When Cu3ZrO4 (P-1) is calculated with DFT-r2SCAN, the formation energy per atom is -1.72 eV per atom.
We ran DFT-r2SCAN on Co3NiSn2 (P-3) and found that its formation energy per atom is 0.02 eV per atom.
When GaHfN2 (Cm) is calculated with DFT-r2SCAN, the formation energy per atom is -1.25 eV per atom.
We ran DFT-r2SCAN on Ba5Nb5O14 (P2/m) and found that its formation energy per atom is -2.97 eV per atom.
We ran DFT-r2SCAN on MgNpRuO6 (P-1) and found that its formation energy per atom is -2.40 eV per atom.
When Te2S5 (P2/c) is calculated with r2SCAN+rVV10, the formation energy per atom is 0.05 eV per atom.
We ran DFT-r2SCAN on BaCoN (Pnma) and found that its formation energy per atom is -0.53 eV per atom.
We ran DFT-PBEsol on Fe2Co5Ga (P4/mmm) and found that its formation energy per atom is -0.07 eV per atom.
We ran r2SCAN+rVV10 on GeSbSe4 (C2/m) and found that its formation energy per atom is -0.23 eV per atom.
When Ni9O10 (P-1) is calculated with r2SCAN+U, the formation energy per atom is -1.14 eV per atom.
We ran r2SCAN+rVV10 on La2Yb2Te5 (I4/mmm) and found that its formation energy per atom is -1.60 eV per atom.
When Hf5Ti2B2 (I4/mmm) is calculated with DFT-r2SCAN, the formation energy per atom is -0.16 eV per atom.
When Ta3SiBi2 (P1) is calculated with r2SCAN+rVV10, the formation energy per atom is -0.23 eV per atom.
When Cu3VO6 (P-1) is calculated with DFT-HSE06, the formation energy per atom is -1.19 eV per atom.
We ran r2SCAN+U+rVV10 on NiCoSnO5 (Pna21) and found that its formation energy per atom is -1.24 eV per atom.
We ran DFT-r2SCAN on BaCrMoTe4 (P-1) and found that its formation energy per atom is -0.79 eV per atom.
We ran r2SCAN+rVV10 on LaY2P3 (P-3m1) and found that its formation energy per atom is -1.84 eV per atom.
When Cu2HgBeO5 (P2) is calculated with r2SCAN+rVV10, the formation energy per atom is -1.03 eV per atom.
In experiments on Be3N2 (Ia-3), the formation enthalpy is -588.27 kJ/mol (298 K). We ran DFT-r2SCAN on triberyllium dinitride (Be3N2) (R-3c) and found that its formation energy per atom is -0.99 eV per atom.
When ZnPdScF7 (C222_1) is calculated with DFT-r2SCAN, the formation energy per atom is -2.87 eV per atom.
When TiBe6 (I4/mmm) is calculated with DFT-r2SCAN, the formation energy per atom is -0.10 eV per atom.
When Y2PtSe4 (P21/c) is calculated with r2SCAN+rVV10, the formation energy per atom is -1.62 eV per atom.
When PtGaSi2 (P-3m1) is calculated with DFT-r2SCAN, the formation energy per atom is -0.40 eV per atom.
We ran DFT-r2SCAN on MgBe10C4N2 (R-3m) and found that its formation energy per atom is -0.55 eV per atom.
We ran DFT-r2SCAN on Ti5Mn4 (P-3m1) and found that its formation energy per atom is -0.10 eV per atom.
We ran DFT-PBEsol on Sc3Co3Ge2As (P-62m) and found that its formation energy per atom is -0.80 eV per atom.
When K2Li10Ca7B48F12 (P4/mmm) (no spin) is calculated with r2SCAN+rVV10, the formation energy per atom is -1.23 eV per atom.
When NbSiO4 (P2_1) is calculated with DFT-r2SCAN, the formation energy per atom is -2.87 eV per atom.
We ran DFT-r2SCAN on Ta2Cr4SiC4P (Pmma) and found that its formation energy per atom is -0.31 eV per atom.
We ran DFT-r2SCAN on LaPd2VO6 (P-1) and found that its formation energy per atom is -2.13 eV per atom.
When GeSiS (P-1) is calculated with r2SCAN+rVV10, the formation energy per atom is -0.35 eV per atom.
When SrYAlTiO6 (Pc) is calculated with DFT-r2SCAN, the formation energy per atom is -3.50 eV per atom.